Calculated properties

Crystal & Symmetry & Functional & Result \\
\hline
ordered SrTi$_{0.5}$Hf$_{0.5}$O$_{3}$ & #123 & DFT (PBE) & energy of formation -3.25 eV/atom \\
Ni$_{4}$FeRu$_{3}$ & #166 & DFT (PBEsol) & calculated band gap 0.00 eV \\